{"compound": "hafnium dioxide", "space_group": "Pca2₁, No. 29", "system": "silicon incorporated on the hafnium sublattice next to silicon incorporated on the hafnium sublattice, charge +1, spin 1/2, about C1 symmetry, nucleus: Hf with 7 O at 2.03 to 2.29 Å, 3.71 Å from the atom with the most spin", "method": "PBEsol on HSE06 geometries", "remark": "a lower, rearranged state exists; the electron may be partly the host's own; the isotropic part lacks core polarization", "A_iso(¹⁷⁷Hf) [MHz]": -4.74, "dipolar ¹⁷⁷Hf hyperfine coupling constant T (A∥ = a_iso + 2T) [MHz]": -0.12}